First-principles data

Al1 As3 Ca3 (Pnma, #62) by r2SCANh => average volume per atom 25 Å^3/atom